formula; symmetry; case; method; result; observed
HgCdC₄N₄S₄; I4̄, no. 82; uniaxial [100] strain of -3%; r²SCAN; "lowest optical phonon at the zone centre (negative if imaginary) 29.23 cm⁻¹; mean electronic relative permittivity 3.424; long-wavelength refractive index (mean over directions) 1.851"; unstrained HgCdC4N4S4 (I-4): refractive index = 1.97 (at 633 nm, in the basal plane, 300 K)
Mo₃Ru₅; P6̄m2, no. 187; -; PET-OMAD-S (machine-learned potential); lowest optical phonon at the zone centre (negative if imaginary) 50.41 cm⁻¹; -
hcp indium; P6₃/mmc, no. 194; -; vdW-DF-C09; lowest optical phonon at the zone centre (negative if imaginary) 29.44 cm⁻¹; -
Ca₂V₂O₇ (calcium pyrovanadate); P1̄, no. 2; (001) biaxial strain, ε = +1%; r²SCAN; "lowest optical phonon at the zone centre (negative if imaginary) 63.52 cm⁻¹; mean electronic relative permittivity 3.751; long-wavelength refractive index (mean over directions) 1.937"; -
Ta3PdZn2; P4/mmm; -; r²SCAN; lowest optical phonon at the zone centre (negative if imaginary) 79.08 cm⁻¹; -
Cs₂LiBiCl₆; Fm3̄m, no. 225; -; PBEsol; lowest optical phonon at the zone centre (negative if imaginary) 25.47 cm⁻¹; -
Li3MoO3F3; R3; at 3 GPa; r²SCAN; "lowest optical phonon at the zone centre (negative if imaginary) 175.2 cm⁻¹; mean electronic relative permittivity 2.908; long-wavelength refractive index (mean over directions) 1.705; birefringence (extraordinary less ordinary index) -0.140"; -
Ti₂FeH₂; I4/mmm, no. 139; -; PET-OMat-S (machine-learned potential); lowest optical phonon at the zone centre (negative if imaginary) 185.0 cm⁻¹; -
ScCdGa; P6̄m2, no. 187; -; HSE06; lowest optical phonon at the zone centre (negative if imaginary) 58.46 cm⁻¹; -
Sc₂RuNi; Fm3̄m, no. 225; -; SOGGA11; lowest optical phonon at the zone centre (negative if imaginary) 149.5 cm⁻¹; -
CaAgRhH₆; F4̄3m, no. 216; uniaxial [001] strain of -0.75%; r²SCAN; "lowest optical phonon at the zone centre (negative if imaginary) 57.25 cm⁻¹; mean electronic relative permittivity 5.101; long-wavelength refractive index (mean over directions) 2.258; birefringence (extraordinary less ordinary index) -0.004"; -
Y₂O₂Te (yttrium oxytelluride); I4/mmm, no. 139; at a pressure of 5 GPa; r²SCAN; "lowest optical phonon at the zone centre (negative if imaginary) 86.50 cm⁻¹; mean lattice thermal conductivity at 300 K 9.405 W/(m K); lattice thermal conductivity across the c axis at 300 K 11.64 W/(m K); mean lattice thermal conductivity at 300 K with a single isotope of each element 9.566 W/(m K)"; -